First-principles data

## delafossite LaCuO2 in R-3m, temperature: 300, mass of: Cu, mass: 197.0
Boltzmann equation in r²SCAN, with Cu's mass set to 197 results
wave-like tunneling fraction of the lattice thermal conductivity at 300 K from the Boltzmann transport equation in r2SCAN with the mass of one element altered: 1.16 %
four-phonon contribution to the total scattering rate of heat-carrying phonons at 300 K with one element's mass modified (BTE, r2SCAN): 16.7 %
phonon mean free path at 50% cumulative lattice thermal conductivity at 300 K (BTE, r2SCAN, one element's mass changed): 67.6 nm
BTE-calculated LTC along the a axis at 300 K using r2SCAN with one element assigned a different mass: 8.96 W/m·K
phonon thermal conductivity along the b axis at T = 300 K from r²SCAN Boltzmann transport calculations with the mass of one atomic species modified: 8.96 W/m·K
κ_ph ∥ c (300 K, phonon BTE, DFT-r2SCAN, modified mass for one element): 15.17 W/m·K

## Sc2HfS5 in C2/m, temperature: 300, mass of: Sc, mass: 175.0
Boltzmann equation in r²SCAN+rVV10, with Sc's mass set to 175 results
wave-like tunneling fraction of the lattice thermal conductivity at 300 K from the Boltzmann transport equation in r2SCAN with the mass of one element altered: 2.00 %
four-phonon contribution to the total scattering rate of heat-carrying phonons at 300 K with one element's mass modified (BTE, r2SCAN): 7.0 %
phonon mean free path at 50% cumulative lattice thermal conductivity at 300 K (BTE, r2SCAN, one element's mass changed): 70.5 nm
BTE-calculated LTC along the a axis at 300 K using r2SCAN with one element assigned a different mass: 2.87 W/m·K
phonon thermal conductivity along the b axis at T = 300 K from r²SCAN Boltzmann transport calculations with the mass of one atomic species modified: 8.26 W/m·K
κ_ph ∥ c (300 K, phonon BTE, DFT-r2SCAN, modified mass for one element): 5.86 W/m·K

## lutetium orthoaluminate in Pnma, temperature: 300, mass of: Lu, mass: 157.2
Boltzmann equation in r²SCAN, with Lu's mass set to 157.2 results
wave-like tunneling fraction of the lattice thermal conductivity at 300 K from the Boltzmann transport equation in r2SCAN with the mass of one element altered: 4.56 %
four-phonon contribution to the total scattering rate of heat-carrying phonons at 300 K with one element's mass modified (BTE, r2SCAN): 5.0 %
phonon mean free path at 50% cumulative lattice thermal conductivity at 300 K (BTE, r2SCAN, one element's mass changed): 89.3 nm
BTE-calculated LTC along the a axis at 300 K using r2SCAN with one element assigned a different mass: 10.50 W/m·K
phonon thermal conductivity along the b axis at T = 300 K from r²SCAN Boltzmann transport calculations with the mass of one atomic species modified: 11.95 W/m·K
κ_ph ∥ c (300 K, phonon BTE, DFT-r2SCAN, modified mass for one element): 11.57 W/m·K

## GaAl3N4 in P-43m, temperature: 300, mass of: Ga, mass: 27.0
Boltzmann equation in r²SCAN, with Ga's mass set to 27 results
wave-like tunneling fraction of the lattice thermal conductivity at 300 K from the Boltzmann transport equation in r2SCAN with the mass of one element altered: 1.00 %
four-phonon contribution to the total scattering rate of heat-carrying phonons at 300 K with one element's mass modified (BTE, r2SCAN): 2.0 %
phonon mean free path at 50% cumulative lattice thermal conductivity at 300 K (BTE, r2SCAN, one element's mass changed): 176.1 nm
BTE-calculated LTC along the a axis at 300 K using r2SCAN with one element assigned a different mass: 236.29 W/m·K
phonon thermal conductivity along the b axis at T = 300 K from r²SCAN Boltzmann transport calculations with the mass of one atomic species modified: 236.29 W/m·K
κ_ph ∥ c (300 K, phonon BTE, DFT-r2SCAN, modified mass for one element): 236.29 W/m·K